We ran DFT (PBEsol) on Mn-doped rocksalt ZnO with 4.17% of the cation sites substituted (stress-free, one quasi-random Zn46Mn2O48 cell) (remark: the same calculation in r2SCAN+rVV10 missed its lab check) and found that its energy relative to the wurtzite phase is 214.5 meV per formula unit.

When zinc-blende AlN co-doped with 2.08% Si on the cation sublattice and 2.08% C on the anion sublattice (stress-free, one quasi-random Al47SiCN47 cell) is calculated with DFT (LDA) (remark: not checked against measurements), the energy relative to the wurtzite phase is 44.6 meV per formula unit.